DFT results

Q: What does r2SCAN+U+rVV10 give for I6 Rb2 W1 (I4/m, #87)?
A: The hole effective mass m_h* in the (001) plane is 0.86 m_e and the hole eff. mass (c direction) is 2.5 m_e.

Q: What does r2SCAN+rVV10 give for Fe1 I12 Y7 (R3̄, #148)?
A: The site-projected magnetic moment of Fe is -0.76 μB.

Q: What does hybrid DFT (HSE06) give for Al2 As3 Na3 (Cmcm, #63)?
A: The calculated electronic band gap is 2.0 eV.

Task: estimate the DFT (r2SCAN) result for Ga2 Ni1 Sr1 (Cmcm, #63).
Answer: electronic DOS at the Fermi energy 0.48 per eV per atom